DFT results

Crystal	Case	Method	Remark	Initial-state O 1s binding-energy shift (relative to its element's mean in the defect-free film) [eV]	Initial-state O 1s binding-energy shift (relative to the same atom without the defect) [eV]
melt-quenched amorphous InGaZnO4 (quench rate 3 K/ps)	O atom (bonded to 1 Ga and 3 Zn; 3.21 Å from the defect) at an O vacancy (charge 0; the missing O was bonded to 1 In, 1 Ga and 2 Zn; nearest metals In at 1.5 Å, Ga at 1.8 Å, Zn at 2.2 Å, Zn at 2.7 Å and Ga at 3.5 Å)	r²SCAN	not checked against measurements; a learned potential made the glass; includes a lasting rearrangement of the glass; with the core hole its sign may differ	-0.09	0.04
amorphous ternary oxide containing indium and gallium in a mole ratio of 1 to 1	O atom (bonded to 2 In and 2 Ga; 3.34 Å from the defect) at an O vacancy (charge +2; the missing O was bonded to 1 In and 2 Ga; nearest metals Ga at 2.3 Å, Ga at 2.3 Å, Ga at 2.6 Å, Ga at 2.8 Å and In at 3.1 Å)	r²SCAN	not checked against measurements; a learned potential made the glass; without the cell's charged background, about 0.2 eV higher per unit of positive charge; with the core hole its sign may differ	0.47	0.15
amorphous In-Ga-Zn oxide (In:Ga:Zn = 1:1:2)	O atom (neighbours Ga at 1.83 Å (which has 4 O), Ga at 1.84 Å (4 O), In at 2.32 Å (5 O); 2.65 Å from the defect) at interstitial H (charge -1; as H on metal; nearest metals Zn at 1.7 Å, In at 1.9 Å, Zn at 3.2 Å, Ga at 3.3 Å and Ga at 3.3 Å)	r²SCAN	not checked against measurements; a learned potential made the glass; usually not the lowest form at this charge; without the cell's charged background, about 0.2 eV higher per unit of positive charge; with the core hole its sign may differ	0.04	-0.42
amorphous indium gallium zinc oxide with an atomic ratio of In:Ga:Zn = 5:1:3	O atom (bonded to 3 In and 1 Zn; 3.56 Å from the defect) at an O vacancy holding one H (charge +1; as H on metal; the missing O was bonded to 2 In and 1 Zn; nearest metals In at 2.1 Å, In at 2.1 Å, Zn at 2.2 Å, In at 3.2 Å and Zn at 3.2 Å)	r²SCAN	not checked against measurements; a learned potential made the glass; without the cell's charged background, about 0.2 eV higher per unit of positive charge; with the core hole its sign may differ	-0.05	-0.14